Rh (001)/lithium niobate-type LiNbO3 (11−20) interface / r2SCAN+rVV10 (remark: this method failed a lab check: a work of adhesion's change between two substrates) / interfacial work of separation 1.55 J/m² / adhesion energy W_ad (capped at twice the metal's surface energy) 1.55 J/m² / Young contact angle θ_Y 120 deg
P-43m Cu3TaSe4(110) on Pca21 Bi2MoO6(100) / r2SCAN+rVV10 with HSE06 band edges / hole barrier from Cu3TaSe4 into Bi2MoO6 2.04 eV / electron barrier from Bi2MoO6 into Cu3TaSe4 1.39 eV
monoclinic HgCdO2 (11-1) with an α-Co2Si (001) overlayer / r2SCAN+rVV10 with HSE06 band edges (remark: this method failed a lab check: a barrier's change between two metals on one substrate) / n-type barrier height 0.185 eV / p-type barrier height 1.67 eV
I41/amd Sn(100) on R-3m CuAlO2(11-20) / r2SCAN+rVV10 (remark: this method failed a lab check: work of separation) / interfacial work of separation 0.740 J/m²
LiTiAl6 (space group Fm-3m), partner: Cu(001), face: (0 0 1) / r2SCAN+rVV10 / adhesion energy per unit area on Cu(001) calculated with r2SCAN+rVV10 3.27 J/m² / ratio of work of adhesion to work of cohesion for the interface with Cu(001) (DFT, r2SCAN+rVV10) 0.799
trigonal BaMg2P2 (10-11) with a hexagonal Y5Ge3 (10-10) overlayer / r2SCAN+rVV10 with HSE06 band edges (remark: this method failed a lab check: a barrier's change between two metals on one substrate) / n-type barrier height 0.0561 eV / p-type barrier height 1.70 eV
P63/mmc Mg(0001) on P63/mmc AuSn(10-10) / r2SCAN+rVV10 / interfacial work of separation 1.52 J/m² / minimum distance across the interface d_min 2.60 Å / work function of Mg minus that of AuSn -0.488 eV
Fm-3m LaH2(111) on R-3m KNdTe2(10-11), fit 4 / r2SCAN+rVV10 (remark: this method failed a lab check: work of separation) / interfacial work of separation 0.595 J/m²
trigonal SnSe2 (0001)/tetragonal Ag2BaGeS4 (100) / r2SCAN+rVV10 / interfacial work of separation 0.263 J/m² / minimum distance across the interface d_min 3.25 Å / potential step due to the interface dipole 0.343 eV
monolayer SnSe on Rh(100) / r2SCAN+rVV10 (remark: the sheet didn't stay whole) / unrelaxed separation energy per unit area 3.19 J/m² / interlayer spacing at the contact 1.95 Å / contact work function 5.20 eV / vacuum level change (sheet-covered minus bare surface) -1.20 eV
ZrSe2 on MoSe2 / HSE06 with r2SCAN's spin-orbit shift / calculated energy gap of MoSe2 1.79 eV / calculated energy gap of ZrSe2 1.08 eV
rhombohedral Y2C (0001)/rhombohedral MgAl2Se4 (0001) / r2SCAN+rVV10 / minimum distance across the interface d_min 2.88 Å / potential step due to the interface dipole 0.0277 eV
Fm-3m HfN(100) on P63/mmc Nd(0001) / r2SCAN+rVV10 / interfacial work of separation 2.22 J/m² / minimum distance across the interface d_min 2.67 Å / work function of HfN minus that of Nd -1.14 eV
orthorhombic inverse perovskite Sr3SiO (100)/tetragonal AlGaAs2 (100) [zincblende (110)] / r2SCAN+rVV10 / interfacial work of separation 0.848 J/m² / minimum distance across the interface d_min 2.51 Å / potential step due to the interface dipole -2.09 eV
β-Ga2O3/β-Al1.25In0.25Ga0.5O3 on β-Al1.25In0.25Ga0.5O3(001) / a dielectric-dependent hybrid with spin–orbit coupling (remark: this method failed a lab check: barrier for holes) / hole barrier from β-Ga2O3 into β-Al1.25In0.25Ga0.5O3 0.197 eV
fcc Cu (110)/cubic AlSb (110) / r2SCAN+rVV10 (remark: this method failed a lab check: work of separation) / interfacial work of separation 2.20 J/m²